When Te on C's site in 3C-SiC (F-43m) (charge +1, 1 unpaired electron, no free-carrier scattering, 1e20 defects/cm³) is calculated with HSE06 (partly with r²SCAN force constants) + T-matrix and Boltzmann transport (remark: the same calculation in r2SCAN missed its lab check on dopants that give free carriers; the defect's scattering is probably a little low; leaves out scattering by the defect's spin or reorientation), the mean phonon-defect scattering rate at 2 THz (force-constant perturbation only) is 0.082 ns⁻¹, the mean phonon-defect scattering rate at 3 THz (force-constant perturbation only) is 0.49 ns⁻¹, the mean phonon-defect scattering rate at 4 THz (force-constant perturbation only) is 2.0 ns⁻¹, the mean phonon-defect scattering rate at 6 THz (force-constant perturbation only) is 24 ns⁻¹, the mean phonon-defect scattering rate at 8 THz (force-constant perturbation only) is 180 ns⁻¹ and the mean phonon-defect scattering rate at 12 THz (force-constant perturbation only) is 94 ns⁻¹. We ran r²SCAN + T-matrix and Boltzmann transport on the Au_Al defect in w-AlN (1 × 10^20 defects per cm^3, each with charge +1 and 3 unpaired electrons, no phonon scattering by free carriers) (remark: this method missed its lab check on dopants that give free carriers; the defect's scattering is probably a little low; leaves out scattering by the defect's spin or reorientation) and found that its mean phonon-defect scattering rate at 2 THz (force-constant perturbation only) is 0.46 ns⁻¹, its mean phonon-defect scattering rate at 3 THz (force-constant perturbation only) is 2.9 ns⁻¹, its mean phonon-defect scattering rate at 4 THz (force-constant perturbation only) is 15 ns⁻¹, its mean phonon-defect scattering rate at 6 THz (force-constant perturbation only) is 210 ns⁻¹, its mean phonon-defect scattering rate at 8 THz (force-constant perturbation only) is 100 ns⁻¹ and its mean phonon-defect scattering rate at 12 THz (force-constant perturbation only) is 96 ns⁻¹. When the P_i defect in zinc-blende GaAs (No. 216) (net charge +1 per defect, number density 1 x 10^20/cm^3, scattering by free charge carriers excluded) is calculated with r²SCAN + T-matrix and Boltzmann transport (remark: this method missed its lab check on dopants that give free carriers; the defect's scattering is probably a little low), the mean phonon-defect scattering rate at 0.5 THz (force-constant perturbation only) is 0.43 ns⁻¹, the mean phonon-defect scattering rate at 1 THz (force-constant perturbation only) is 18 ns⁻¹, the mean phonon-defect scattering rate at 1.5 THz (force-constant perturbation only) is 93 ns⁻¹, the mean phonon-defect scattering rate at 2 THz (force-constant perturbation only) is 75 ns⁻¹, the mean phonon-defect scattering rate at 3 THz (force-constant perturbation only) is 67 ns⁻¹ and the mean phonon-defect scattering rate at 4 THz (force-constant perturbation only) is 25 ns⁻¹.